DFT results

| crystal | space group | method | Mg-projected mean phonon frequency [1/cm] | Mn-projected mean phonon frequency [1/cm] | Se-projected mean phonon frequency [1/cm] |
|---|---|---|---|---|---|
| Mg5MnSe6 | C2/m | DFT (r2SCAN) | 200 | 126 | 132 |